Computed values

At the r²SCAN+D3(BJ) level, strontium calcium selenide (SrCa5Se6) [C2/m] shows a volume of 26 Å³/atom. According to PBEsol, a (11-20) film of HfTe (about 7 Å thick, with S for the outermost Te) has a mean distance to the nearest neighbour of 2.641 Å, a height between the outermost atoms of 4.999 Å and a distance from a replaced site to the nearest atom of the rest of the film of 2.531 Å. At the PBEsol level, the (110) surface of dipalladium silicide [Fm-3m] (slab thickness = 12.0 Å) shows a density of states within about 0.2 eV of the Fermi level of 0.338 states/eV per atom. At the HSE06 level, Pb2SnSTe2 [P3m1] (remark: doubtful) shows a hole mass (harmonic mean over directions) of 0.175 m_e.